{"compound": "CCO adsorbed on the Rh(211) surface", "method": "r2SCAN+rVV10//rev-vdW-DF2", "remark": "the same calculation in rev-vdW-DF2 missed its lab check; the slab's lower magnetic state isn't used", "formation energy w.r.t. CH4(g) + H2O(g) + H2(g) [eV]": 2.71}
{"compound": "HfO2, tetragonal, S.G. P42/nmc, cation sites 12.5% Gd and 12.5% Ta", "system": "stress-free, one quasi-random Hf24Gd4Ta4O64 cell", "method": "HSE06", "remark": "not checked against measurements; the tetragonal cell is distorted, and is tetragonal only on average", "shortest cell edge in the pseudocubic setting [Å]": 5.119, "bpc (apc ≤ bpc ≤ cpc) [Å]": 5.133, "longest cell edge in the pseudocubic setting [Å]": 5.180}
{"compound": "reaction 3 Rh(acac)(CO)2(g) + 8 SiH3Cl(g) → Rh3Si4(s) + 3 CH3CCH(g) + 4 SiCl2(g) + 3 CH2CO(g) + 6 CO(g) + 21/2 H2(g) + 3 H2O(g)", "system": "acac: acetylacetonate", "method": "ωB97M-V with measured sublimation enthalpies and rev-vdW-DF2's formation energy of the solid", "remark": "this method missed its lab check", "enthalpy of reaction at 298 K [eV]": 8.90}
{"compound": "amorphous In-Zn mixed oxide with a molar In-to-Zn ratio of 1:5", "system": "In atom (neighbours O at 2.11, 2.11, 2.12, 2.17 and 2.32 Å; nearest metal Zn at 2.89 Å; 2.74 Å from the defect) at interstitial H (charge 0; as H on metal; nearest metals Zn at 1.6 Å, Zn at 1.8 Å, In at 2.7 Å, Zn at 2.9 Å and Zn at 2.9 Å)", "method": "HSE06 on r2SCAN geometries", "remark": "a learned potential made the glass; the structure isn't a minimum in HSE06; this form is never the stable one in HSE06", "l = 0 component of the spin population in the atom's PAW augmentation sphere [electrons]": -0.002, "spin-up minus spin-down p occupancy of the atom's PAW sphere [electrons]": -0.003, "local d spin magnetization in the PAW sphere [electrons]": -0.001}
{"compound": "amorphous SiO2 with an OH coverage of 4.1 nm⁻²", "system": "etch step (*O)3Si(OH) + HF(g) + H2O(g) → (*O)3SiF + H2O(g) + H2O(g) (HF replacing OH, with H2O as the proton's relay), at a site where one Si atom starts bonded to O at 1.60, O at 1.63, O at 1.64, O at 1.64 Å, 1.45 nm² cell", "method": "r2SCAN+rVV10", "remark": "one patch of a glass that a learned potential made; one site of one small amorphous model; the surface is metastable, as it has a lower form", "Bader atomic charge of the reacting silicon atom in the transition-state structure [e]": 3.36, "Bader atomic charge of the reacting fluorine atom in the transition-state structure [e]": -0.84}
{"compound": "OH-terminated α-Al2O3(0001) with a bridging-OH coverage of 15.3 per nm²", "system": "reaction O-H* + MoCl5 → O-MoCl4* + HCl (first ligand exchange), 1.37 nm² cell", "method": "transition-state theory on r2SCAN+rVV10", "remark": "this method missed its lab check on barriers", "common logarithm of the rate constant in s⁻¹ for going from an intermediate over the barrier at 100 °C": 6.8, "common logarithm of the rate constant in s⁻¹ for going from an intermediate over the barrier at 200 °C": 8.2, "common logarithm of the rate constant in s⁻¹ for going from an intermediate over the barrier at 300 °C": 9.2, "common logarithm of the rate constant in s⁻¹ for going from an intermediate over the barrier at 400 °C": 9.9}
{"compound": "SiH adlayer on the Mo(110) surface", "system": "1.12 nm² cell", "method": "r2SCAN+rVV10//rev-vdW-DF2", "average formation energy per adsorbate with respect to SiH4 and H2 gases, 14.3 adsorbates/nm² [eV]": -1.13}
{"compound": "amorphous InGaZnO4 (cooled at 270 K/ps)", "system": "96 O atoms, defect-free, quenched sample 6", "method": "r2SCAN", "remark": "such values missed their lab check; a learned potential made the glass", "avg. ¹⁷O QCC magnitude (C_Q, all sites) [MHz]": 3.80, "average absolute nuclear quadrupole coupling constant (C_Q) of ¹⁷O for the 48 sites with 3-fold metal coordination [MHz]": 4.77, "average absolute nuclear quadrupole coupling constant (C_Q) of ¹⁷O for the 47 sites with 4-fold metal coordination [MHz]": 2.79}
{"compound": "polar orthorhombic (Pca21) HfO2 with Sc on 6.25% of the cation sites and Nb on 6.25% of the cation sites", "system": "stress-free, one quasi-random Hf28Sc2Nb2O64 cell, uniform polarization reversal with oxygen crossing the cation planes, through Pbcm", "method": "PBEsol", "remark": "not checked against measurements", "energy barrier for polarization reversal [meV per formula unit]": 158.3, "energy difference between the reversed and initial states at fixed dopant positions [meV per formula unit]": 1.2, "spontaneous polarization Ps (half the switched charge along c) [μC/cm²]": 67.7}
{"compound": "SiH2OCH3 adsorbed on Si-terminated ZrSi2(021) (axes c < a < b)", "method": "r2SCAN+rVV10//rev-vdW-DF2", "remark": "the same calculation in rev-vdW-DF2 missed its lab check", "reaction energy of formation from gaseous CH4, H2O, SiH4 and H2 [eV]": -0.96}
{"compound": "bare bixbyite In2O3(111) surface", "system": "reaction In* + Al(CH3)3(g) → [1 Al in In's place]* + In(CH3)3(g) at a top In atom (originally bonded to 5 O), 1.78 nm² cell", "method": "rev-vdW-DF2//r2SCAN+rVV10", "remark": "not checked against measurements", "reaction energy of the conversion [eV]": -1.70}
{"compound": "surface reaction CHCHCO* + O* ⟶ CCHCO* + OH* on the Ni(111) slab", "method": "optB88-vdW//rev-vdW-DF2", "remark": "the same calculation in rev-vdW-DF2 missed its lab check", "energy barrier measured from the isolated adsorbed reactants [eV]": 1.40}
{"compound": "diamond cubic Si", "space_group": "Fd-3m", "system": "interstitial Os, charge -1, spin 1/2, about D2d symmetry", "method": "r2SCAN on HSE06 geometries", "total osmium spin population [electrons]": 0.41, "total silicon spin population [electrons]": 0.59}
{"compound": "hydroxylated monoclinic ZrO2(-111) facet bearing 4.5 bridging OH groups per square nanometer", "system": "reaction O-H* + Hf(NMe2)4 → O-Hf(NMe2)3* + HNMe2 (Hf(NMe2)4 = tetrakis(dimethylamido)hafnium) at a full inhibitor layer of acetylacetone (enol) (bound by Hacac + OH* → C5H7O2* + H2O; 3.0 per nm²), 1.33 nm² cell", "method": "HSE06-D3(BJ)//r2SCAN+rVV10", "remark": "not checked against measurements; the separated products may be too high", "overall reaction energy, separated reactants to separated products [eV]": 0.98}
{"compound": "Cu single atom + V_S(top) in free-standing 1H-TaS2 monolayer", "system": "where it lands from above", "method": "rev-vdW-DF2", "net Bader charge of Cu [e]": -0.13, "Hirshfeld moment on Cu [μB]": 0.00, "total spin moment M_tot [μB]": 0, "nearest-neighbour Cu–Ta distance [Å]": 2.68}
{"compound": "(111) generalized stacking fault at the midpoint of the 1/6[11-2] shear in an fcc Cu0.917Al0.083 random solid solution", "system": "without segregation", "method": "r2SCAN", "remark": "rough", "normal expansion of the fault [Å]": 0.05}
{"compound": "LuRu2Si2", "space_group": "I4/mmm", "system": "r2SCAN structure", "method": "HSE06 + Boltzmann transport with a constant mean free path", "remark": "the same calculation in r2SCAN missed its lab check", "apparent carrier density 1/(e·abs(⟨RH⟩)) at 295 K [×10²² cm⁻³]": 4.23, "Hall mobility at 295 K normalized to a 1 nm mean free path [cm2/V·s]": 1.08}
{"compound": "amorphous In-Ga-Zn oxide (In:Ga:Zn = 3:1:2)", "system": "Zn atom (bonded to 5 O; to 6 O without the defect; 2.55 Å from the defect) at interstitial H (charge -1; as H on metal; nearest metals Zn at 1.6 Å, In at 2.1 Å, Zn at 2.6 Å, Zn at 2.7 Å and Zn at 3.1 Å)", "method": "HSE06 on r2SCAN geometries", "remark": "such values missed their lab check; a learned potential made the glass; usually not the lowest form at this charge", "⁶⁷Zn quadrupolar coupling constant C_Q [MHz]": 20.1}
{"compound": "W(CH3C(CH2)(CH3)N)((CH3)3CN)(N(CH3)2)2 adsorbed on W(110)", "method": "r2SCAN+rVV10//rev-vdW-DF2", "remark": "the same calculation in rev-vdW-DF2 missed its lab check", "formation energy ΔEf with respect to solid tungsten and gaseous CH4, NH3 and H2 [eV]": 6.49}
{"compound": "amorphous In-Ga mixed oxide with a molar In-to-Ga ratio of 1:1", "system": "In atom (with a share of the trapped electrons; neighbours O at 2.12, 2.14 and 2.16 Å; H at 2.11 Å; nearest metal In at 2.83 Å; 2.11 Å from the defect) at an O vacancy holding one H (charge -1; as H on metal; the missing O was bonded to 2 In and 1 Ga; nearest metals Ga at 1.7 Å, In at 2.3 Å, In at 2.4 Å, Ga at 3.1 Å and In at 3.2 Å)", "method": "r2SCAN", "remark": "a learned potential made the glass; metals trap two of the electrons, and in HSE06 such forms are almost never as stable as charge +1", "defect-induced increase in the s-electron population of the atom's sphere": 0.14}
{"compound": "isolated Br⁰–Ag⁰ atom pair", "system": "lowest electronic state found, the interaction energy over the bare nuclei's repulsion", "method": "scalar-relativistic r2SCAN", "remark": "not checked against measurements", "V(r)/[Z₁Z₂e²/(4πε₀r)] at a separation of 1.3 Å": 0.00244, "V(r)/[Z₁Z₂e²/(4πε₀r)] at a separation of 1.4 Å": 0.00164, "V(r)/[Z₁Z₂e²/(4πε₀r)] at a separation of 1.5 Å": 0.00106, "V(r)/[Z₁Z₂e²/(4πε₀r)] at a separation of 1.6 Å": 0.000650, "V(r)/[Z₁Z₂e²/(4πε₀r)] at a separation of 1.8 Å": 0.000134, "V(r)/[Z₁Z₂e²/(4πε₀r)] at a separation of 2 Å": -0.000128}
{"compound": "MFM capacitor at V = 0 (film: Pca21 Hf0.5Zr0.5O2 (111), both electrodes: Ru (0001))", "system": "6 cation planes thick, ordered alloy, hcp Ru strained to fit the film, abrupt single-domain model, polarization counted from cubic fluorite, polarized from bottom to top, with one added H atom just above cation plane 4 from the bottom (by its place in the cubic fluorite), one per 45 Å², neutral cell, planes counted from the interface that the polarization points away from", "method": "r2SCAN+rVV10", "remark": "not checked against measurements", "electronic density of states D(EF) in cation layer 1 [per eV per cation]": 0.092, "electronic density of states D(EF) in cation layer 2 [per eV per cation]": 0.0056, "electronic density of states D(EF) in cation layer 3 [per eV per cation]": 0.00031, "electronic density of states D(EF) in cation layer 4 [per eV per cation]": 0.00034, "electronic density of states D(EF) in cation layer 5 [per eV per cation]": 0.0077, "electronic density of states D(EF) in cation layer 6 [per eV per cation]": 0.14}
{"compound": "clean Ru(0001) surface", "system": "reaction Mo(PhEt)2 → C16H19Mo* + H* (by C-H scission; Mo(PhEt)2 = bis(ethylbenzene)molybdenum), 1.01 nm² cell", "method": "r2SCAN+rVV10", "remark": "not checked against measurements; a structure isn't fully relaxed", "energy of the adsorbed products relative to the separated reactants, with surface annealing [eV]": -3.87}
{"compound": "organosilicate glass (SiCOH) with two methyl groups to three Si (modelled as Si27C18O45H54)", "system": "reaction Si-CH3 + HCl → Si-Cl + CH4 of one molecule with one Si-CH3 bond, at one 1.84 Å bond picked as typical, with the attacked Si bonded to 3 O and 1 C, and the leaving C to 3 H and 1 Si at angles of 107°, 112° and 113° to the bond", "method": "rev-vdW-DF2 on r2SCAN+rVV10 geometries", "remark": "not checked against measurements; the glass is a bond-switching model", "ΔE(free molecule + empty glass → pre-reaction complex) [eV]": 0.06}
{"compound": "NiAl", "space_group": "Pm-3m", "system": "free-standing (111) slab, 0.41 nm thick,, 5 atomic layers, both faces Al-terminated, 300 K, current along [10-1]", "method": "r2SCAN", "remark": "not checked against measurements", "ballistic conductance per unit width G/W [G₀/nm]": 4.71, "ballistic conductance per unit cross-sectional area [×10¹⁵ S/m²]": 0.883, "Sharvin conductance per unit area relative to the bulk value": 0.859, "σ/σ_bulk (same constant τ)": 0.879}
{"compound": "amorphous Ga2O3", "system": "O atom (bonded to 4 Ga; 3.17 Å from the defect) at an O vacancy (charge 0; the missing O was bonded to 3 Ga; nearest metals Ga at 1.5 Å, Ga at 1.7 Å, Ga at 2.0 Å, Ga at 2.8 Å and Ga at 3.1 Å)", "method": "HSE06 on r2SCAN geometries", "remark": "such values missed their lab check; a learned potential made the glass; the sign means little, as η is near 1", "C_Q(¹⁷O) [MHz]": 2.00}
{"compound": "gaseous FeCl(CO)4", "system": "name: tetracarbonylchloroiron", "method": "binary-encounter-Bethe (BEB) theory on Hartree-Fock orbitals with an ωB97M-V threshold", "remark": "not checked against measurements; Hartree-Fock's electronic state may differ from DFT's", "total electron-impact ionization cross section at 70 eV [Å²]": 14.7, "total electron-impact ionization cross section at 100 eV [Å²]": 15.2, "total electron-impact ionization cross section at 200 eV [Å²]": 13.3, "total electron-impact ionization cross section at 500 eV [Å²]": 8.49, "total electron-impact ionization cross section at 1000 eV [Å²]": 5.34}
{"compound": "interstitial hydrogen in amorphous indium gallium zinc oxide (In:Ga:Zn = 2:1:2)", "system": "161-atom sample no. 4, Fermi level at the conduction band minimum, against ½H2", "method": "r2SCAN", "remark": "a learned potential made the glass; the activation energy is too high, to judge by measurements; corrected for the glass's own relaxation", "formation plus migration energy for long-range diffusion, from the lowest-energy site, charge state +1 [eV]": -0.28}
{"compound": "wurtzite AlN", "space_group": "P63mc", "system": "Pd on Al's site, in its lowest form at each charge", "method": "r2SCAN", "remark": "not checked against measurements", "lowest principal elastic dipole moment at charge -1 and EF = Ev (positive sign: defect expands the lattice) [eV]": 3.7, "second-largest principal value of the elastic dipole tensor Pij at q = -1 with the Fermi level at the valence band edge (positive sign for expansion) [eV]": 12.9, "largest principal elastic dipole component, q = -1, Fermi level referenced to and set at the VBM (positive sign for lattice dilation) [eV]": 18.2}
{"compound": "Zn-W co-doped wurtzite AlN with 25% Zn and 8.33% W on the cation sites", "system": "stress-free, one quasi-random Al32Zn12W4N48 cell, single domain", "method": "r2SCAN+rVV10", "remark": "not checked against measurements; the gap is narrow, which makes responses unsure", "C11 [GPa]": 311, "C12 [GPa]": 124, "C13 [GPa]": 104, "C33 [GPa]": 307, "C44 [GPa]": 87}
{"compound": "reaction star-C4* → CCC* + C* on Al/Sc-terminated Al3Sc(111)", "system": "star-C4: three bare carbon atoms around a fourth", "method": "optB88-vdW//rev-vdW-DF2", "remark": "not checked against measurements; an adsorbed atom has sunk below the surface", "ΔE_rxn (species adsorbed separately) [eV]": -0.59}
{"compound": "CoSi2", "space_group": "Fm-3m", "system": "Ir on Co's site", "method": "r2SCAN", "relaxation volume in a 192-site supercell [Å^3]": 8.3, "shortest defect–Si distance [Å]": 2.43, "Q_Bader(Ir), defect atom [e]": -2.65}